When H2 adsorbed on a full inhibitor layer of (dimethylamino)trimethylsilane (bound by SiMe3(NMe2) + H* → SiC3H9* + C2H7N; 2.5 per nm²) on amorphous HfO2 with 6.7 OH per nm² (1.19 nm² cell) is calculated with HSE06-D3(BJ)//r²SCAN+rVV10 (remark: r2SCAN+rVV10 missed its lab check on layers' densities and losses; one patch of a glass that a learned potential made), the non-dissociative adsorption energy (negative if bound) is -0.15 eV. We ran optB88-vdW//r²SCAN+rVV10 on Mo(CO)6 adsorbed on a full inhibitor layer of pyridine (bound by pyridine → C5H4N* + ½ H2; 4.6 per nm²), less one molecule per cell, on Mo(110) (clean surface) (1.54 nm² cell) (remark: not checked against measurements; it binds more strongly between the inhibitors) and found that its non-dissociative adsorption energy (negative if bound) is -0.58 eV. When tricarbonyl(1,3-cyclohexadiene)ruthenium adsorbed on a full inhibitor layer of acetylacetone (enol) (bound by Hacac → C5H7O2* + ½ H2; 3.4 per nm²) on pristine TiN(100) (1.78 nm² cell) is calculated with r²SCAN+rVV10 (remark: not checked against measurements; its electronic state is in doubt), the non-dissociative adsorption energy (negative if bound) is -0.55 eV. When (2,4-dimethylpentadienyl)(ethylcyclopentadienyl)ruthenium adsorbed on a-TiO2 with an OH site density of 4.1 sites/nm² (1.46 nm² cell) is calculated with HSE06-D3(BJ)//r²SCAN+rVV10 (remark: not checked against measurements; one patch of a glass that a learned potential made), the non-dissociative adsorption energy (negative if bound) is -1.70 eV. We ran optB88-vdW//r²SCAN+rVV10 on MoCl5 adsorbed on a full inhibitor layer of hexanethiol (bound by HexSH → C6H13S* + ½ H2; 6.1 per nm²) on bare W(110) (1.48 nm² cell) (remark: not checked against measurements; the adsorbed precursor is ionized, so this holds only at about one per cell) and found that its non-dissociative adsorption energy (negative if bound) is -1.28 eV. We ran optB88-vdW//r²SCAN+rVV10 on WF6 adsorbed on a full inhibitor layer of bis(dimethylamino)dimethylsilane (bound by SiMe2(NMe2)2 + H* → SiC4H12N* + C2H7N; 2.1 per nm²) on a-SiO2 with an OH site density of 4.1 sites/nm² (1.45 nm² cell) (remark: not checked against measurements; one patch of a glass that a learned potential made; the slab has a lower form) and found that its non-dissociative adsorption energy (negative if bound) is -0.57 eV. When bis(ethylcyclopentadienyl)ruthenium adsorbed on a full inhibitor layer of thiophene (bound by thiophene → C4H4S*; 2.5 per nm²) on bare Ru(0001) (1.57 nm² cell) is calculated with r²SCAN+rVV10 (remark: not checked against measurements), the non-dissociative adsorption energy (negative if bound) is -1.03 eV. When Ge2H6 adsorbed on Si(100)-(2×1), with one H on each dimer atom (1.18 nm² cell) is calculated with rev-vdW-DF2//r²SCAN+rVV10 (remark: not checked against measurements), the non-dissociative adsorption energy (negative if bound) is -0.35 eV. We ran HSE06-D3(BJ)//r²SCAN+rVV10 on dimethylbis(methylcyclopentadienyl)hafnium adsorbed on a-Al2O3 with an OH site density of 7.2 sites/nm² (2.22 nm² cell) (remark: not checked against measurements; includes a surface proton's move; one patch of a glass that a learned potential made; the slab has a lower form) and found that its non-dissociative adsorption energy (negative if bound) is -1.23 eV. When (cyclopentadienyl)tris(dimethylamido)hafnium adsorbed on a full inhibitor layer of 1-octanethiol (bound by OctSH → C8H17S* + ½ H2; 6.1 per nm²) on Cu(111) (clean surface) (1.48 nm² cell) is calculated with r²SCAN+rVV10 (remark: not checked against measurements), the non-dissociative adsorption energy (negative if bound) is -0.48 eV. When HfCl4 adsorbed on a full inhibitor layer of butyltrihydroxysilane (bound by Si(nBu)(OH)3 + NH2* → SiC4H11O3* + NH3; 3.4 per nm²) on a-Si3N4 slab terminated by NH2 (4.3 nm⁻²) and NH (4.3 nm⁻²) (1.16 nm² cell) is calculated with optB88-vdW//r²SCAN+rVV10 (remark: not checked against measurements; includes a rearrangement of the surface; it binds more strongly between the inhibitors; one patch of a glass that a learned potential made; the slab has a lower form), the non-dissociative adsorption energy (negative if bound) is -1.03 eV. When MoCl5 adsorbed on a full inhibitor layer of butylphosphonic acid (bound by BuPO3H2 + OH* → PC4H10O3* + H2O; 5.6 per nm²) on Cu2O(100) with a bridging OH density of 5.6 nm⁻², as a model of the native oxide on Cu (1.43 nm² cell) is calculated with optB88-vdW//r²SCAN+rVV10 (remark: not checked against measurements; the adsorbed precursor is ionized, so this holds only at about one per cell), the non-dissociative adsorption energy (negative if bound) is -0.88 eV. We ran rev-vdW-DF2//r²SCAN+rVV10 on MoO2Cl2 adsorbed on a-InGaZnO4 with an OH site density of 6.9 sites/nm² (1.16 nm² cell) (remark: not checked against measurements; one patch of a glass that a learned potential made; the adsorbed molecule has a nearly broken bond; the slab has a lower form) and found that its non-dissociative adsorption energy (negative if bound) is -1.61 eV. When (cyclopentadienyl)trimethoxohafnium adsorbed on wurtzite-type CoO(0001) surface with a bridging OH coverage of 5.7 nm⁻² (model of the native oxide of Co) (1.40 nm² cell) is calculated with rev-vdW-DF2//r²SCAN+rVV10 (remark: not checked against measurements; includes a rearrangement of the surface; this method nearly closes the oxide's gap), the non-dissociative adsorption energy (negative if bound) is -1.89 eV. We ran rev-vdW-DF2//r²SCAN+rVV10 on MoO2Cl2 adsorbed on a full inhibitor layer of butanal (bound by butanal → C4H7O* + H*; 3.8 per nm²) on bare C54-TiSi2(001) (1.57 nm² cell) (remark: not checked against measurements; includes a rearrangement of the surface; other bonds change too; the reference layer relaxed to a lower form; the slab has a lower form) and found that its non-dissociative adsorption energy (negative if bound) is -1.82 eV. When (dimethylamino)trimethylsilane adsorbed on hydroxylated monoclinic ZrO2(-111) facet bearing 4.5 bridging OH groups per square nanometer (1.33 nm² cell) is calculated with optB88-vdW//r²SCAN+rVV10 (remark: not checked against measurements; includes a rearrangement of the surface), the non-dissociative adsorption energy (negative if bound) is -1.16 eV.